DFT results

1. HgCdGeSe4 [I-4]: r²SCAN+rVV10 calculated energy gap 1.12 eV